First-principles data

At the r2SCAN level, a Ga atom (bonded to 4 O; to 5 O without the defect; 3.06 Å from the defect) at interstitial H (charge -1; as a hydroxyl; nearest metals Ga at 2.3 Å, Zn at 2.5 Å, In at 2.6 Å, Ga at 3.1 Å and In at 3.1 Å) in amorphous multicomponent oxide with In, Ga and Zn cations in a mole ratio of 2:3:1 (remark: such values missed their lab check; a learned potential made the glass; metals trap two of the electrons, and in HSE06 such forms are almost never as stable as charge +1; includes a lasting rearrangement of the glass; the sign means little, as η is near 1) shows a ⁷¹Ga quadrupolar coupling constant C_Q of 9.2 MHz and a quadrupole asymmetry parameter η of 0.97.
At the LC-ωPBE-D3(BJ)/SMD//B3LYP-D4 level, the wet-etch step in which H3PO4 cleaves the Si-O bond of Si(CF3)(OH)2-OSiH3, a cluster representing a low-κ film or a silane monolayer, in aqueous solution (3 additional explicit water molecules, 1 M etchant, associative mechanism) (remark: this method missed its lab check; in ωB97M-V/SMD it lies below a neighboring minimum, so is no barrier from that side) shows a Gibbs free energy of the second transition state (H transfer) relative to the separated reactants at 25 °C of 35.3 kJ/mol.
According to rev-vdW-DF2, the reaction Mo((CH3)3CN)2(N(CH3)2)2* → Mo((CH3)3CN)2(CH3NCH2)(N(CH3)2)* + H* on Mo(321) precovered with 5.4 Si per nm² (lateral cell area: 1.67 nm²) has a TS C···H distance (bond cleavage) of 1.54 Å, a rigid-slab imaginary frequency at the first-order saddle point, given as a positive number of 856 cm^-1, a q_ads(TS), net Bader charge of -2.11 e and a ZPE(TS) − ZPE(reactant state) of -0.18 eV.
According to transition-state theory with Eckart tunneling on PW6B95-D3(BJ)//ωB97X-D3(BJ), the gas-phase protolysis Ti(CH3)2Cp2 + HCl → Ti(CH3)Cp2Cl + CH4 (remark: the same calculation in ωB97M-V missed its lab check on rates) has a log10 of the high-pressure-limit rate constant (cm³ molecule⁻¹ s⁻¹) at 100 °C of -15.0, a log10 of the high-pressure-limit rate constant (cm³ molecule⁻¹ s⁻¹) at 200 °C of -14.8, a log10 of the high-pressure-limit rate constant (cm³ molecule⁻¹ s⁻¹) at 300 °C of -14.7 and a log10 of the high-pressure-limit rate constant (cm³ molecule⁻¹ s⁻¹) at 400 °C of -14.5.
At the r2SCAN level, a Zn atom (bonded to 5 O; 3.90 Å from the defect) at an O vacancy holding one H (charge +1; as H on metal; the missing O was bonded to 1 In, 1 Ga and 2 Zn; nearest metals Zn at 1.9 Å, Zn at 2.0 Å, Ga at 2.4 Å, In at 2.4 Å and Zn at 2.9 Å) in amorphous multicomponent oxide with In, Ga and Zn cations in a mole ratio of 1:3:6 (remark: such values missed their lab check; a learned potential made the glass) shows a zinc-67 quadrupolar coupling C_Q of 17.0 MHz and a quadrupole asymmetry parameter η of 0.74.
According to PBE0-D3(BJ) on r2SCAN+rVV10 geometries, the reaction Zn-O + HCl → Zn-Cl + H-O of one molecule with one Zn-O bond in amorphous ZnSnO3 (at one 2.01 Å bond picked for a low transition state, with the attacked Zn bonded to 4 O, and the leaving O to 2 Sn and 1 Zn at angles of 98° and 132° to the bond) (remark: the same calculation in r2SCAN+rVV10 missed its lab check on reaction energies; a learned potential made the glass; other bonds change too; the search is unsure in glasses with a metal; the molecule falls apart with no barrier; includes a lasting rearrangement of the glass) has an energy change on reaction, starting from the free gas and the gas-free glass (negative when favoured) of -0.13 eV.
At the r2SCAN on HSE06 geometries level, a beryllium dopant on a gallium site next to hydrogen in an interstitial position in beta-gallium oxide (charge +1, spin 1/2, on the Ga site with 4 O at a mean 1.84 Å, about C1 symmetry, nucleus: Be with 4 O at 1.58 to 1.79 Å, part of the defect, 1.73 Å from the atom with the most spin) shows an isotropic part of the beryllium-9 hyperfine coupling tensor of 2.81 MHz, a ⁹Be dipolar HFC constant A_dip (A∥ = A_iso + 2A_dip) of -1.04 MHz, a ⁹Be quadrupole coupling constant of -0.79 MHz and a net spin within the atom's Voronoi cell of -0.006 electrons.
According to r2SCAN ΔSCF, the O atom (of those within 4 Å) whose 1s level changes most at interstitial H (charge -1) in amorphous multicomponent oxide with In, Ga and Zn cations in a mole ratio of 3:1:2 (remark: not checked against measurements; a learned potential made the glass; without the cell's charged background, about 0.2 eV higher per unit of positive charge; some sites aren't minima in HSE06; some sites include a lasting rearrangement of the glass; most sites probably have a lower form) has an O 1s BE shift vs. the defect-free film's O mean (average of 28 sites) of -0.23 eV, an O 1s core-level binding energy shift relative to the O average in the defect-free film (minimum over 28 sites) of -0.82 eV and a highest of 28 site-resolved oxygen 1s binding-energy shifts, with the oxygen mean in the defect-free film taken as zero of 0.31 eV.
At the r2SCAN level, Ru2Al3 (I4/mmm) shows a bulk elastic modulus of 194 GPa.
According to transition-state theory on ωB97M-V//PBE0-D3(BJ), the gas-phase reaction TaMe5 + HF → TaMe4F + CH4 (remark: not checked against measurements; the reactants first form a complex; the barrier from the reactants' complex may be much higher) has a common logarithm of the pseudo-unimolecular rate constant in s⁻¹ at 200 °C with the co-reactant at 100 Pa of 3.2, a common logarithm of the pseudo-unimolecular rate constant in s⁻¹ at 300 °C with the co-reactant at 100 Pa of 3.1 and a common logarithm of the pseudo-unimolecular rate constant in s⁻¹ at 400 °C with the co-reactant at 100 Pa of 3.0.
At the HSE06 on r2SCAN geometries level, heavily Zn-doped GaAlAs2 (P-4m2) with 6.25% substitution on the Al sublattice (6.8×10²⁰ cm⁻³) (ordered alloy, periodic dopants in charge state q = 0, undoped lattice parameters from r2SCAN, w/o SOC) (remark: not checked against measurements) shows a band velocity renormalization v/v_undoped at the Fermi surface (corrected for Brillouin-zone folding) of 1, an unfolded spectral weight at the Fermi wave vector kF of 93 %, a relative Zn weight in the band's Fermi-surface states of 2.3 % and a percentage contribution of the replaced atom to the undoped band at the Fermi level of 0.5 %.
At the r2SCAN + Kubo-Greenwood on PBEsol geometries level, randomly distributed Si vacancies in vanadium disilicide (P6222, hexagonal) (defect site fraction 12.2/100 overall, 18% on Si sites, FM initial guess, static ions, mean over x, y and z) (remark: the host has few or slow carriers, so it may be off severalfold; some moments ended antiparallel, which may not be the lowest order; the lattice partly rebuilt itself on relaxing; a cell changed shape, which a film might not allow; this functional tends to overestimate metals' moments) shows a residual resistivity ρ_↑ of the spin channel parallel to the initial magnetic moments of 450 uOhm cm and a spin-down residual resistivity (spin antiparallel to the initial moments) of 450 uOhm cm.
According to r2SCAN molecular dynamics, one impact of a neutral 15 eV Ar atom on bare amorphous InGaZnO4 (0° off-normal, 0 K slab, initial line of flight 0.86 Å from O (z = 2.0 Å) and 1.02 Å from Zn (z = 2.0 Å), depth z positive into the slab from the outermost host atom) (remark: the total energy wasn't well conserved; one trajectory, not a mean; a learned potential made the glass) has an E_kin,slab(t = 514.7 fs) of 3.68 eV.
According to dielectric-dependent r2SCAN hybrid on r2SCAN geometries, interstitial Li atom at an edge-type threading dislocation (a-type) in gallium nitride (P63mc, hexagonal) (Burgers vector 1/3⟨11-20⟩, line along [0001], glide plane (1-100), core structure: 8 ring, one defect per 10.4 Å of line) (remark: the same calculation in r2SCAN missed its lab check in Si; the clean core has a lower form, which was corrected for; the core shifts or is rebuilt, so it depends on the defects' spacing) has a segregation energy to the dislocation for charge state +1, sign chosen so that positive means attraction of 2.26 eV.
According to RPBE on r2SCAN geometries, P_Ti substitutional defect in amorphous Ti35Al15N50 (mean of the per-site values) (remark: not checked against measurements; a learned potential made the glass) has a substitution energy relative to bulk P and bulk Ti of 3.56 eV.
According to r2SCAN+rVV10, the band of the bend of OH bonded to Hf and Si (the higher in wavenumber of 2 such; one mode per cell) at the reacting site before the step Hf-O-H* + SiMe3(NMe2) → Hf-O-SiMe3* + HNMe2 (earlier: HfCl4 binds at O-H and loses Cl as HCl, then H2O replaces the grafted group's Cl with OH, releasing HCl (three times)) on α-cristobalite SiO2(101) with 4.9 single silanols per nm² (1.6 nm² cell) has a weight of the assigned motion in the band of 79 %.